DFT results

ScIr$_2$Ga intermetallic (Fm-3m, No. 225) by r2SCAN meta-GGA → density of states within about 0.2 eV of the Fermi level 0.093 states/eV per atom